NiAs-type RhTe
functional: DFT-PBE
bulk modulus: 125 GPa

Os3Al5 (P4/mmm)
functional: DFT (r2SCAN)
bulk modulus: 214 GPa

BiAuTe2 (P3m1)
functional: r2SCAN+rVV10
bulk modulus: 57 GPa

ScMn2Al3 (Pmmm)
functional: DFT (r2SCAN)
bulk modulus: 84 GPa